Computed values

the formation of the InBr⁺/O⁻ ion pair in electron collisions with free InOBr molecules was studied in CCSD(T)//ωB97X-D3(BJ) (remark: not checked against measurements), where its thermochemical threshold at 0 K equals 10.16 eV. Within DFT-LDA, polar orthorhombic (Pca21) ZrO2 with Sr on 3.12% of the cation sites and compensating vacancies on 1.56% of the O sites (coherently strained (001) film, -1% biaxial, disorder represented by one Zr31SrO63 quasirandom cell, single ferroelectric domain, 1-axis long, 3-axis parallel to the fluorite-referenced polarization) (remark: not checked against measurements) is found to have an elastic tensor component C44 of 85 GPa, an elastic tensor component C55 of 89 GPa and an elastic tensor component C66 of 124 GPa. Interstitial N (N_i) diffusion in Ir (path: the lowest for long-range travel) was studied in RPBE (remark: the same calculation in PBEsol missed its lab check), where its lowest eigenvalue of the saddle-point elastic dipole tensor relative to the orientation-averaged ground state (positive for lattice expansion) equals -6.6 eV, its second-largest eigenvalue of the migration dipole tensor P_sad − ⟨Pgs⟩, ground state averaged over its orientations, positive sign for dilation equals 5.4 eV and its highest principal value of the activation elastic dipole tensor (saddle point minus orientation-averaged ground state, positive for expansion) equals 5.4 eV. Within CCSD(T)//ωB97X-D3(BJ), the Zr(OH)3 + Cl⁻ channel of DEA to gaseous ZrCl(OH)3 (remark: not checked against measurements) is found to have a thermochemical threshold at 0 K of 1.60 eV. O_ad on Rh(211) was studied in rev-vdW-DF2, where its sum of net atomic Bader charges over the adsorbate equals -0.71 e, its work function change upon adsorption at one adsorbate per 1.07 nm² equals 0.28 eV and its highest harmonic vibrational frequency of the adsorbate equals 538 1/cm. Within r2SCAN+rVV10 + transition-state theory with a kT/h prefactor, an O vacancy near an interface of the HfO2/SiO2/Si(001) stack (2.6 Å into the amorphous SiO2 from interface 1, the upper (001) face of Si against SiO2, total charge 0, reaction: among the atoms of Si-Si + HF, a step that breaks F-H and forms Hf-O, O-Hf, Si-H and Si-F) (remark: one path at one site in one model; a more direct path may be much lower; the reactants have a lower arrangement; not checked against measurements) is found to have an order of magnitude, log10(k/s⁻¹), of the forward rate with zero-point vibrational energy correction at 125 °C of 5.7 and an order of magnitude, log10(k/s⁻¹), of the forward rate with zero-point vibrational energy correction at 400 °C of 8.9. the surface step AlH(CH3)2F* + TaF4* → Ta(CH3)F4* + AlH(CH3)F* on the aluminum-terminated (110) face of Al3Ta was studied in optB88-vdW//rev-vdW-DF2 (remark: this method puts whole depositions too far uphill), where its ΔrE for separately adsorbed species equals 0.07 eV. A surface Si atom (bonded to O and 3 C; 1.6 Å below the surface's top heavy atom; one of 12 alike) of (0001) face of SiC (4H polytype) bearing one OH per uppermost Si atom was studied in r2SCAN ΔSCF on r2SCAN+rVV10 geometries (remark: an idealized termination), where its Si 2p3/2 core-electron binding energy (CEBE) relative to vacuum after calibration to a single measured line equals 105.71 eV, its Si 2p3/2 CLS relative to the substrate component equals 0.38 eV, its initial-state contribution to the Si 2p3/2 core-level shift relative to the substrate peak equals 0.01 eV and its Si 2p3/2 XPS shift due to final-state effects, measured from the substrate's own peak equals 0.37 eV. Within ωB97M-V/SMD//B3LYP-D4, the first intermediate in the aqueous cleavage of the Si-O bond of Si(OSiH3)F2-OSiH3 (a cluster model of SiO2) by water (helped by acetic acid) (3 further explicit waters, etchant at 1 mol/L, associative path; at this point: adduct) is found to have a Wiberg bond index (WBI) for the Si-O bond to the departing group of 0.67, an IAO charge on the central Si atom of 1.97 e and a q_IAO(leaving O) of -1.01 e. S at the Si position in NiSi2 (Fm-3m, no. 225) was studied in RPBE (remark: not checked against measurements), where its elastic dipole P, with Pij = P δij (positive for expansion of the host) equals 3.1 eV. a free-standing (001) film of 6 cation layers cut from polar orthorhombic (Pca21) ZrO2 (polar axis c, 1×2 cell, with 2 × (OH⁻ added on the positive face and H⁺ added on the negative face), doped with 1 Si for Zr per 53 Å² cell, dopants in the outermost cation layer at the polarization's negative face) was studied in r2SCAN on r2SCAN+rVV10 geometries (remark: not checked against measurements; sensitive to the arrangement of H), where its doping-induced shift of the vacuum level at the positive polar face relative to that at the negative polar face equals -0.96 eV. The reaction Zr* + F* + C2H6(g) → Zr(C2H5)* + HF(g) at a top Zr atom (originally bonded to already come out onto the surface, 6.4 Å from its site, and has 6 F) on surface-fluorinated monoclinic ZrO2(-111) (F coverage: 18.0 atoms/nm²) (1.33 nm² supercell with the surface rebuilt) was studied in HSE06-D3(BJ)//r2SCAN+rVV10 (remark: not checked against measurements; includes a rearrangement of the surface; the surface has many rebuilt forms, and lower ones may exist; the surface is metastable, as it has a lower form), where its energy change on ligand uptake equals 2.42 eV.